DFT-r2SCAN run on rutile RuO2, +1.12% shear strain between [100] and [001] finished: λep = 0.624, electronic mean free path ℓ at 300 K = 5.464 nm
DFT-r2SCAN run on VWN (Imma) finished: λep = 0.465, electronic mean free path ℓ at 300 K = 5.025 nm
DFT-r2SCAN run on fcc Pd finished: λep = 0.384, electronic mean free path ℓ at 300 K = 7.739 nm
DFT-r2SCAN run on HfCu2In (Fm-3m) (remark: doubtful: two programs disagree under PBEsol) finished: λep = 0.298
DFT-r2SCAN run on W4TiC5 (Amm2) finished: λep = 0.893, electronic mean free path ℓ at 300 K = 2.442 nm
DFT-r2SCAN run on CaLaPdZn (Amm2) finished: λep = 0.728, electronic mean free path ℓ at 300 K = 3.535 nm
DFT-PBEsol run on LiO2 (Immm) finished: λep = 0.609, electronic mean free path ℓ at 300 K = 3.174 nm
DFT-PBEsol run on RuRhGa2 (Fm-3m) finished: λep = 0.177, electronic mean free path ℓ at 300 K = 24.52 nm
DFT-r2SCAN run on Ca3Ag2Zn (Cmmm) finished: λep = 0.424, electronic mean free path ℓ at 300 K = 7.494 nm
DFT-PBEsol run on Mo2PtB2 (Immm), on the lattice of Mo2CoB2 finished: λep = 0.420, electronic mean free path ℓ at 300 K = 6.311 nm
DFT-r2SCAN run on TiPtCuAl (F-43m) (remark: doubtful) finished: λep = 0.404, electronic mean free path ℓ at 300 K = 3.165 nm
DFT-PBEsol run on YAg2Al (Fm-3m) finished: λep = 0.604, electronic mean free path ℓ at 300 K = 5.817 nm